DFT results

Compound & Space group & System & Method & Remark & Result \\
\hline
SiH3Cl adsorbed on Si-terminated PtSi(011) (axes b < a < c) & - & - & detailed balance with unit sticking on optB88-vdW//rev-vdW-DF2 & the same calculation in rev-vdW-DF2 missed its lab check on binding energies & log10 of the desorption rate constant in s⁻¹ (200 °C) 11.2; log10 of the desorption rate constant in s⁻¹ (300 °C) 11.8; log10 of the desorption rate constant in s⁻¹ (400 °C) 12.1 \\
gas-phase dissociative ionization e⁻ + PPhCl2 → PCl2⁺ + Ph + 2 e⁻ & - & - & PBE0-D3(BJ)//ωB97X-D3(BJ) & not checked against measurements & thermochemical threshold energy at 0 K 12.00 eV \\
gas-phase reaction B(nBu)Cl2 → BHCl2 + C4H8 & - & C4H8: 1-butene & ωB97M-V//PBE0-D3(BJ) in PySCF & not checked against measurements & reaction enthalpy at 298 K 137.7 kJ/mol \\
CH3C(O)CHCCH2* decomposition to CH3CO* + CH2CCH* on an Si-terminated IrSi(011) slab with axes labelled so that b < a < c & - & - & harmonic transition-state theory on optB88-vdW//rev-vdW-DF2 & the same calculation in rev-vdW-DF2 missed its lab check on barriers & log10 of the forward rate constant in s⁻¹ (200 °C) 2.0; log10 of the forward rate constant in s⁻¹ (300 °C) 3.8; log10 of the forward rate constant in s⁻¹ (400 °C) 5.0; log10 of the backward rate constant in s⁻¹ (300 °C, per site at unit coverages) 8.3; log10 of the reaction probability per collision from the gas (300 °C) 0.0 \\
amorphous 1:3:2 indium-gallium-zinc oxide & - & Zn atom (bonded to 4 O; 3.47 Å from the defect) at interstitial H (charge -1; as H on metal; nearest metals Ga at 1.6 Å, Ga at 2.5 Å, Zn at 2.8 Å, Zn at 2.9 Å and Zn at 3.4 Å) & r2SCAN meta-GGA & such values missed their lab check; a learned potential made the glass; usually not the lowest form at this charge; includes a lasting rearrangement of the glass & quadrupole coupling C_Q of ⁶⁷Zn -18.9 MHz; field-gradient asymmetry η 0.66 \\
native cobalt oxide, modelled as wurtzite CoO(0001) with 5.7 bridging OH/nm² & - & reaction O-H* + Mo(NMe2)4 → O-Mo(NMe2)3* + HNMe2 (Mo(NMe2)4 = tetrakis(dimethylamido)molybdenum), surface cell area 1.40 nm² & r2SCAN+rVV10 & not checked against measurements & reaction energy (from the separated reactants to the adsorbed products) -2.52 eV; reaction energy (from the separated reactants to the separated products) -1.69 eV; desorption energy of the gaseous product 0.83 eV \\
asymmetric 50.1° grain boundary (2 -3 0)/(-2 8 -7) (Σ39) in L12 Ni3Si & - & - & LAK + Landauer transport & the same calculation in r2SCAN missed its lab check on pure metals' clean boundaries & specific resistance 6.81 fΩ m²; mean electron reflection probability (incident from the (2 -3 0) grain) 70.1 %; mean electron reflection probability (incident from the (-2 8 -7) grain) 70.5 %; Landauer conductance per area 0.1032 ×10¹⁵ S/m² \\
pristine TiN(100) & - & O atom (bonded to C and Al, and to Ti of the surface) of intact adsorbed AlMe2(OiPr), coverage 0.86 × 10¹⁴ cm⁻² & r2SCAN+rVV10 & - & bond length O-C 1.42 Å; bond length O-Al 1.79 Å; bond length O-Ti (to the surface) 2.10 Å; height above the adsorbate-free surface's top heavy atom 2.0 Å \\
adsorbed CH3CH2CH3 on Si-terminated Mo5Si3(110) & - & - & rev-vdW-DF2 & this method missed its lab check on binding energies & harmonic free energy of adsorption at 10 Pa (200 °C) 0.73 eV; harmonic free energy of adsorption at 10 Pa (300 °C) 0.94 eV; harmonic free energy of adsorption at 10 Pa (400 °C) 1.15 eV \\
GaAl7N8 & Cm & interstitial Ni, an ordered alloy & DD-RSH-CAM & a lower state may be missing; less sure for a partly filled d or f shell; this method missed its lab check & transition level above valence band (+2/+1) 3.16 eV; transition level below conduction band (+2/+1) 2.82 eV; transition level above valence band (+1/0) 4.81 eV; transition level below conduction band (+1/0) 1.18 eV \\
bare Pt(111) & - & reaction HfCp2Me2 → C12H15Hf* + H* (by C-H scission; HfCp2Me2 = bis(cyclopentadienyl)dimethylhafnium), 1.07 nm² cell & r2SCAN+rVV10 & this method missed its lab check on barriers; its electronic state is in doubt & transition-state energy (relative to the separated reactants) -1.96 eV \\
[FeCl(H2O)5]⁺(aq) + Cl⁻(aq) ⇌ [FeCl2(H2O)4](aq) + H2O & - & - & ωB97M-V/C-PCM//B3LYP-D4 with no outer waters & the same calculation in ωB97M-V/SMD missed its lab check & log10 of the binding constant at 25 °C 3.6 \\
gas-phase reaction HfCp(NMe2)3 + HF → HfF(NMe2)3 + CpH & - & - & ωB97M-V//PBE0-D3(BJ) & not checked against measurements & reaction enthalpy at 298 K -34.7 kJ/mol; Gibbs energy of reaction at 298 K and 1 bar -49 kJ/mol; Gibbs energy of reaction at 500 K and 1 bar -57 kJ/mol; Gibbs energy of reaction at 700 K and 1 bar -65 kJ/mol \\
Sn(NMe2)4 adsorbed on 4H-SiC(0001), with one H on each top Si atom & - & coverage 1.02 per nm², intact & ωB97M-V//r2SCAN+rVV10 & not checked against measurements & adsorption energy (negative if bound) -0.68 eV \\
a-TiO2 (4.1 OH/nm²) & - & full inhibitor layer of 3-hexyne (bound by hexyne + H* → C6H11*), in-plane cell area 1.46 nm², areal density of 2.7 molecules/nm² & r2SCAN+rVV10 & one patch of a glass that a learned potential made; sensitive to the site & diameter of the widest opening once the most weakly held molecule is removed 5.2 Å; fraction of the surface covered by the molecules' van der Waals spheres 0.89; diameter of the widest opening 1.6 Å; mean height of the molecules' top atoms above the surface 3.6 Å \\
the reaction Rh(acac)3* → Rh(CH3C(O)CHC(CH2)O)(acac)2* + H* on Rh(111) precovered with 5.1 O per nm² & - & 1.57 nm² cell, acac: acetylacetonate & rev-vdW-DF2 & - & C-H distance in the transition state (breaking bond) 1.42 Å; magnitude of the transition state's imaginary frequency (rigid slab) 711 cm-1; net Bader charge on the adsorbate in the transition state -0.34 e; zero-point correction to the forward barrier -0.14 eV \\